Computed values

[TASK] YAlO₂S (P4mm): strong-absorption onset (α = 10 μm⁻¹) = 5.957 eV, spectral reflectance at 589 nm = 10.96 %, index of refraction n for 589 nm light = 1.990, k at 589 nm = 0.000, index of refraction n for 193 nm light = 2.674, k at 193 nm = 0.382
[evGW@r2SCAN] Hg₂BiSbO₆ (R3̄): strong-absorption onset (α = 10 μm⁻¹) = 3.316 eV, spectral reflectance at 589 nm = 17.07 %, index of refraction n for 589 nm light = 2.408, k at 589 nm = 0.000, index of refraction n for 193 nm light = 2.182, k at 193 nm = 1.083
[DFT (r2SCAN)] scheelite HfGeO₄, +1.2% biaxial strain in the (110) plane: strong-absorption onset (α = 10 μm⁻¹) = 5.289 eV, spectral reflectance at 589 nm = 12.51 %, index of refraction n for 589 nm light = 2.095, k at 589 nm = 0.000, index of refraction n for 193 nm light = 2.604, k at 193 nm = 0.476
[DFT (PBEsol)] CaZrNb2O8 (I-4m2), +3% shear strain between [110] and [001]: strong-absorption onset (α = 10 μm⁻¹) = 4.245 eV, spectral reflectance at 589 nm = 15.62 %, index of refraction n for 589 nm light = 2.307, k at 589 nm = 0.000, index of refraction n for 193 nm light = 2.432, k at 193 nm = 1.365
[r2SCAN0] Al₂B₆N₅P₃ (P3m1), +1% uniaxial strain along [1-100]: strong-absorption onset (α = 10 μm⁻¹) = 5.079 eV, spectral reflectance at 589 nm = 17.78 %, index of refraction n for 589 nm light = 2.458, k at 589 nm = 0.000, index of refraction n for 193 nm light = 3.094, k at 193 nm = 0.541
[HSE06+D3] H₈TiN₂F₆ (P3̄m1), at 3 GPa: strong-absorption onset (α = 10 μm⁻¹) = 7.342 eV, spectral reflectance at 589 nm = 4.261 %, index of refraction n for 589 nm light = 1.520, k at 589 nm = 0.000, index of refraction n for 193 nm light = 1.729, k at 193 nm = 0.000
[rev-vdW-DF2] InSiTe₃ (P3̄1m), +4.5% shear strain between [11-20] and [1-100]: strong-absorption onset (α = 10 μm⁻¹) = 1.166 eV, spectral reflectance at 589 nm = 41.77 %, index of refraction n for 589 nm light = 3.752, k at 589 nm = 1.787, index of refraction n for 193 nm light = 0.954, k at 193 nm = 2.304
[DFT (r2SCAN)] Ta2O5 (C2/m), +3% shear strain between [001] and [010] (remark: doubtful: it relaxed to a cell whose proportions differ from the given one's by over 8%): strong-absorption onset (α = 10 μm⁻¹) = 4.252 eV, spectral reflectance at 589 nm = 11.28 %, index of refraction n for 589 nm light = 2.011, k at 589 nm = 0.000, index of refraction n for 193 nm light = 2.281, k at 193 nm = 1.110 [lab value: unstrained Ta2O5 (phase not stated): refractive index = 2.28 (at 400 nm)]
[TASK] Zn₈S₅Se₂Te (P3m1), +1.5% biaxial strain in the (0001) plane: strong-absorption onset (α = 10 μm⁻¹) = 4.272 eV, spectral reflectance at 589 nm = 16.06 %, index of refraction n for 589 nm light = 2.338, k at 589 nm = 0.006, index of refraction n for 193 nm light = 2.902, k at 193 nm = 1.368
[DFT (r2SCAN)] MgPbP₂ (I4̄2d): strong-absorption onset (α = 10 μm⁻¹) = 1.559 eV, spectral reflectance at 589 nm = 36.74 %, index of refraction n for 589 nm light = 3.172, k at 589 nm = 1.628, index of refraction n for 193 nm light = 1.516, k at 193 nm = 2.173
[GW (G0W0@r2SCAN)] Pb₂SnHf₃O₉ (Cmmm): strong-absorption onset (α = 10 μm⁻¹) = 3.777 eV, spectral reflectance at 589 nm = 19.22 %, index of refraction n for 589 nm light = 2.561, k at 589 nm = 0.000, index of refraction n for 193 nm light = 2.521, k at 193 nm = 1.669
[DFT (r2SCAN)] Zn₄SnGeO₈ (C2/m): strong-absorption onset (α = 10 μm⁻¹) = 3.925 eV, spectral reflectance at 589 nm = 12.08 %, index of refraction n for 589 nm light = 2.065, k at 589 nm = 0.011, index of refraction n for 193 nm light = 2.174, k at 193 nm = 0.471